KBrCl2 [R-3m], +1.5% shear strain between [1-100] and [0001]
functional: r²SCAN
remark: without LO-TO splitting
top zone-centre optical mode: 272 cm-1

ordered BeZn2STe1.5Se0.5 [C2]
functional: vdW-DF3-opt1
electron band mass: 0.16 m_0

Cd2In2O5 [R3m]
functional: r²SCAN
hole effective mass (harmonic mean over directions): 1.991 m_0

KCu2NbS4 [Ama2]
functional: r²SCAN+SOC
theoretical VBM–CBM gap: 1.9 eV